DFT results

formula & symmetry & case & method & remark & result \\
\hline
cubic diamond (carbon) & - & Zn on a lattice site ($\mathrm{Zn_{C}}$), q = +1, 3 unpaired spins & PBEsol (partly with r2SCAN force constants) + T-matrix & not checked against measurements; leaves out scattering by the defect's spin or reorientation; from a small supercell, whose images affect the defect strongly & resonant phonon-scattering frequency 6.9 THz \\
aqueous cleavage of the Si-O bond of Si(OH)3-OH by HO2⁻ (keeping its O-O bond) & - & extra explicit waters: 3, etchant: 1 M, mechanism: associative & ωB97M-V/SMD//B3LYP-D4 & this method missed its lab check & Gibbs energy barrier at 25 °C (largest rise from the reactants or any minimum reached first) 59.3 kJ/mol; log10 of the Eyring rate per bond in s⁻¹ (25 °C, 1 mol/L of etchant) 2.4; log10 of the second-order Eyring rate constant per bond in L mol⁻¹ s⁻¹ (25 °C, dilute limit) 4.0 \\
Si$_{0.5}$Ge$_{0.5}$(100) surface with OH bound to the Si atom and H to the Ge atom of each dimer, on alternating sides of the row & - & C atom (in C5H8O2; bonded to O and 2 C) of reacted acetylacetone (enol) (inserted into a surface Ge-Si bond), coverage 0.82 × 10¹⁴ cm⁻² & HSE06 ΔSCF on r2SCAN+rVV10 geometries & one random arrangement of the alloy; other products may be lower; less sure, as electrons probably drifted into a level that the hole pulls down & core-level C 1s binding energy (from the vacuum level of the adsorbate-free surface, calibrated to one measured line) 290.73 eV \\
monoclinic hafnia & P2$_{1}$/c & oxygen divacancy ($\mathrm{V_{O}}$–$\mathrm{V_{O}}$), charge 0, on the O site with 4 Hf at 2.14 to 2.25 Å, atom: O with 4 Hf at 2.11 to 2.29 Å, 2.5 Å from the defect & r2SCAN & the vacancy's electrons may be shared out unevenly & Bader charge of O (ground state) -1.37 e; change in the Bader charge of O (from the perfect crystal) -0.02 e \\
wurtzite Al$_{0.83}$Sc$_{0.17}$N containing 2.08 at.% yttrium relative to total cations & - & cell and ions relaxed to zero stress, single Al$_{39}$Sc$_{8}$YN$_{48}$ SQS cell & r2SCAN+rVV10 & this method missed its lab check & optical permittivity perpendicular to c 4.67; optical permittivity along c 4.86 \\
the gas-phase reaction AsH2(NEtMe) → AsH + HNEtMe & - & - & r2SCAN-D4//PBE0-D3(BJ) & not checked against measurements; the products need a change of spin & activation enthalpy at 298 K (one step) 160.1 kJ/mol \\
nitrogen–mercury neutral-atom pair in isolation & - & state: lowest found, energy reference: free atoms & scalar-relativistic ωB97M-V & not checked against measurements & interaction energy (1.1 Å apart) 38.47 eV; interaction energy (1.2 Å apart) 23.83 eV; interaction energy (1.3 Å apart) 14.70 eV; interaction energy (1.4 Å apart) 9.036 eV; interaction energy (1.5 Å apart) 5.582 eV; interaction energy (1.6 Å apart) 3.525 eV \\
β-silicon nitride & P6$_{3}$/m & Ge-for-N substitution ($\mathrm{Ge_{N}}$), N site in a shell of 3 Si, mean radius 1.74 Å, charge states 0 and -1 with net moments of 1 μB and 0 μB respectively, the 0 state being metastable & HISS & one charge is never the lowest (negative U); it has rearranged away from the named sites; one vibration describes it poorly; from an extrapolated curve; such barriers missed their lab check, and real ones can be far lower & classical capture barrier from the configuration-coordinate curves (electron capture at charge 0) 2.08 eV; classical capture barrier from the configuration-coordinate curves (hole capture at charge -1) 1.45 eV \\
the reaction SiH4* → SiH3* + H* on Mo(110) precovered with 5.3 Cl per nm² & - & 1.12 nm² cell & rev-vdW-DF2 & this method missed its lab check on clean surfaces' barriers; the layer rearranges into a higher form than its reference, and a lower one may exist; it may split as it lands & activation barrier from the adsorbed reactant 0.04 eV \\
ruthenium aluminide & Pm$\bar{3}$m & slip by 1/2[1$\bar{1}$1] on the (110) plane, 3% out-of-plane tensile strain, with work against the resulting constant stress counted in the energy & LDA on r2SCAN geometries & not checked against measurements & unstable stacking fault energy (relaxed only along the normal) 945 mJ/m²; fault energy after the whole slip (relaxed only along the normal) 491 mJ/m² \\
Ti(CH$_{2}$)/C54-TiSi$_{2}$(111) (Si-terminated) & - & - & rev-vdW-DF2 & - & net Bader charge on the adsorbate -0.17 e; work function change on adsorption (one adsorbate per 1.36 nm²) -0.34 eV; highest harmonic wavenumber of the adsorbate 2893 cm-1 \\
GaN(0001) with 3/4 ML of F (1 ML = one per top-layer Ga atom) & - & surface N atom (bonded to 4 Ga; 2.3 Å below the surface's top heavy atom; one of 7 alike) & r2SCAN on r2SCAN+rVV10 geometries & the slab has an unscreened polarization field & Bader charge of N (ground state) -1.56 e; Bader charge of N (with the core hole, counting its charge) -1.32 e; range of the initial-state N 1s shifts over the like atoms (highest less lowest) 0.05 eV \\
dissociative electron attachment to gas-phase SiCl$_{2}$(NCO) forming NCO⁻ and SiCl$_{2}$ & - & - & PBE0-D3(BJ)//ωB97X-D3(BJ) & not checked against measurements & thermochemical threshold energy at 0 K -0.11 eV \\
second intermediate in the aqueous cleavage of the Si-O bond of Si(OH)3-OAl(OH)2(H2O) (a cluster model of a silicate of Al) by acid hydrolysis with H3O⁺ & - & 3 further explicit waters, etchant at 1 mol/L, associative path; at this point: adduct & B3LYP-D4/C-PCM & - & Si-O distance (bond to the leaving group) 1.943 Å \\
α-cristobalite SiO2(101) with 4.9 single silanols per nm² & - & O atom (in a molecule with no bond to the surface; bonded to C; accepting 2 H bonds from O) of intact adsorbed 2,2,6,6-tetramethyl-3,5-heptanedione (enol), coverage 0.61 per nm² & r2SCAN ΔSCF on r2SCAN+rVV10 geometries & its lab check passed, but had no case like this & core-level O 1s binding energy (from the vacuum level of the adsorbate-free surface, calibrated to one measured line) 537.77 eV; core-level O 1s binding-energy shift (relative to the substrate's own line) -0.21 eV; initial-state part of the O 1s shift (relative to the substrate's own line) 0.44 eV; final-state (screening) part of the O 1s shift (relative to the substrate's own line) -0.65 eV \\
freestanding (112)-oriented tetragonal Hf$_{0.5}$Zr$_{0.5}$O$_{2}$ (P42/nmc) thin film with a thickness of 5 cation layers & - & pristine surface, alternating planes of hafnium and zirconium, indexed using lattice parameters 3.6, 3.6 and 5.2 Å & r2SCAN on r2SCAN+rVV10 geometries & not checked against measurements & energy of the crystal that it was cut from relative to the bulk monoclinic (P21/c) phase 114.1 meV per cation \\
non-crystalline In–Ga–Zn oxide with [In]:[Ga]:[Zn] = 5:1:3 & - & O atom (bonded to 3 In and 1 Ga; 3.71 Å from the defect) at interstitial H (charge -1; as a hydroxyl; nearest metals Ga at 2.4 Å, Ga at 2.6 Å, Zn at 2.6 Å, In at 2.7 Å and In at 2.8 Å) & HSE06 on r2SCAN geometries & such values missed their lab check; a learned potential made the glass; it may ionize in a larger cell; metals trap two of the electrons, and in HSE06 such forms are almost never as stable as charge +1; includes a lasting rearrangement of the glass & quadrupole coupling C_Q of ¹⁷O 2.42 MHz \\
molybdenum disilicide & I4/mmm & Cu dissolved, element-rich limits at μ$_{i}$ = μ$_{i}$(pure element) or where a vacancy formation energy reaches zero, other compounds neglected & r2SCAN & not checked against measurements; may not be converged with the cell's size; this route is in doubt & equilibrium activation energy of diffusion as an interstitial, from its most stable site (Mo-rich) 5.75 eV; equilibrium activation energy of diffusion as an interstitial, from its most stable site (Si-rich) 5.05 eV \\
arsenic–palladium neutral-atom pair in isolation & - & lowest state found, classical two-body scattering using the repulsive portion of V(R), COM collision energy & scalar-relativistic ωB97M-V & not checked against measurements & momentum-transfer cross section (at 100 eV) 4.40 Å²; momentum-transfer cross section (at 300 eV) 2.88 Å²; momentum-transfer cross section (at 1000 eV) 1.57 Å²; momentum-transfer cross section (at 3000 eV) 0.832 Å² \\
gaseous butanol (BuOH) & - & C atom (bonded to 2 H and 2 C; C-C 1.52 Å), isolated gas-phase molecule & r2SCAN ΔSCF on r2SCAN+rVV10 geometries & - & core-level C 1s binding energy (from the vacuum level, calibrated to one measured line) 290.39 eV; core-level C 1s binding-energy shift (relative to C bonded to 4 H in gaseous CH4) -0.45 eV; initial-state part of the C 1s shift (relative to C bonded to 4 H in gaseous CH4) 0.27 eV; final-state (screening) part of the C 1s shift (relative to C bonded to 4 H in gaseous CH4) -0.72 eV \\
V_O defect in the vicinity of the interface between a-Al$_{2}$O$_{3}$ and the (11$\bar{2}$0) surface of ZnO & - & 0.5 Å into the amorphous Al2O3 from interface 1, total charge +1, reaction: H in the O vacancy → the vacancy + H on a nearby anion & r2SCAN + harmonic transition-state theory & one path at one site in one model; only H's modes are counted; no tunnelling; not checked against measurements & kinetic isotope effect on the forward rate, hydrogen over deuterium (at 125 °C) 2.0; kinetic isotope effect on the forward rate, hydrogen over deuterium (at 400 °C) 1.6; kinetic isotope effect on the reverse rate, hydrogen over deuterium (at 125 °C) 4.6; kinetic isotope effect on the reverse rate, hydrogen over deuterium (at 400 °C) 2.6 \\
cubic indium phosphide & F$\bar{4}$3m & In vacancy ($\mathrm{V_{In}}$), charge 0, spin 1/2, about Cs symmetry, nucleus: In with 4 P at 2.55 to 2.56 Å, 4.33 Å from the atom with the most spin & PBEsol on HSE06 geometries & a lower, rearranged state exists; the state is in doubt; the isotropic part lacks core polarization & isotropic ¹¹⁵In hyperfine coupling a 169 MHz; axial ¹¹⁵In hyperfine coupling b (A∥ = a + 2b) 5.04 MHz \\
LiSr$_{2}$Ge$_{3}$ & Fddd & relaxed using the r2SCAN functional, a the shortest axis and c the longest & r2SCAN & its Fermi surface is small, so slight doping could change this greatly & mean Fermi velocity 2.24 ×10⁵ m/s \\
gaseous S(OH)2 & - & name: dihydroxosulfur & PBE0-D3(BJ)//ωB97X-D3(BJ) & not checked against measurements; the ion is at best metastable & adiabatic electron affinity 0.08 eV; anion vertical detachment energy 2.44 eV \\
gaseous Mn(dmamp)2 & - & dmamp: 1-dimethylamino-2-methyl-2-propoxo & ωB97M(2)//PBE0-D3(BJ) & - & energy of the quartet relative to the sextet 35.7 kJ/mol \\
CH$_{3}$NHCH* on Ni(111) & - & - & r2SCAN+rVV10//rev-vdW-DF2 & the same calculation in rev-vdW-DF2 missed its lab check & formation energy (against CH4(g), NH3(g) and H2(g)) 2.00 eV \\
gas-phase reaction Rh(CO)3(NO) → Rh(CO)2(NO) + CO & - & - & PBE0-D3(BJ) & - & Rh-C distance to the leaving ligand in the reactant 1.951 Å; total Wiberg-Mayer bond order to the leaving ligand 0.66; relaxed force constant of the bond that breaks 179 N/m; Bader charge on the leaving ligand in the reactant -0.10 e; electronic dissociation energy to unrelaxed fragments 141 kJ/mol \\
gas-phase reaction TiBr4 + SiH4 → TiHBr3 + SiH3Br & - & - & PBE0-D3(BJ) & not checked against measurements & activation enthalpy at 298 K (one step, from separated reactants) 109.4 kJ/mol; activation entropy at 298 K and 1 bar (one step, from separated reactants) -122 J/(mol K) \\
CH$_{3}$CHCH$_{2}$* on Ir(111) & - & - & rev-vdW-DF2 & - & shortest bond from adsorbate C to surface Ir 2.14 Å; longest C-H bond length within the adsorbate 1.11 Å; longest C-C bond length within the adsorbate 1.52 Å \\
SiO2 on Si(001) under 1.5% biaxial compression & - & Si atom (bonded to 1 O at 1.66 Å and 3 Si at 2.34 to 2.38 Å; 0.8 Å into the Si from the interface) in a stack & PBEsol ΔSCF on HSE06 geometries & atoms' shifts narrowly missed their lab check; one small model of the interface; the frozen core made Si's shifts 12% too large in test molecules & core-level Si 2p binding-energy shift (relative to the mean line inside the Si) 0.86 eV; initial-state part of the Si 2p shift (relative to the mean line inside the Si) 0.57 eV; final-state (screening) part of the Si 2p shift (relative to the mean line inside the Si) 0.29 eV \\
Mg-doped InP (F-43m, 6.1×10²⁰ cm⁻³, 3.12% of In sites substituted) & - & ordered doping with neutral centers, lattice parameters constrained to undoped r2SCAN+rVV10 values, excluding spin-orbit coupling & r2SCAN & not checked against measurements & Fermi level below the valence band edge (undoped host with as many holes in rigid bands) 0.175 eV; density of states at the Fermi level (undoped host with as many holes in rigid bands) 5.3e+21 per eV per cm³ \\
gas-phase reaction La(allyl)3 → La(allyl)2 + allyl & - & - & a collision-limit estimate on r2SCAN-D4//PBE0-D3(BJ) & not checked against measurements & log10 of an upper bound on the high-pressure rate constant in s⁻¹ (200 °C) -10.0; log10 of an upper bound on the high-pressure rate constant in s⁻¹ (300 °C) -4.8; log10 of an upper bound on the high-pressure rate constant in s⁻¹ (400 °C) -1.2 \\